Calculated properties

Task: estimate the r²SCAN result for P substituting for O (5-fold site) in LaVO3 (space group Pnma) (1 in 24) (remark: not the ground state).
Answer: net spin magnetization integrated over the cell 15 Bohr magnetons and largest local magnetic moment (spin contribution) 1.566 Bohr magnetons

Task: estimate the r²SCAN+SOC result for Ir1 Pt8(110) surface (space group #139) (film thickness 17.6 Å).
Answer: work function φ 5.64 eV

Q: What does GGA-PBEsol give for gallium substituting for arsenic (Ga_As) in As1 Fe2 P1 Sr1 (space group #107) (1/5 substitution)?
A: The density of electronic states g(E) within roughly 0.4 eV on either side of the Fermi level is 0.679 states/eV per atom.

Task: estimate the MACE-MPA-0 (machine-learned potential) result for Al1 Ca1 Ge1 Pt2(100) surface (space group #129) (film thickness 4.1 Å).
Answer: surface formation energy 0.93 J/m^2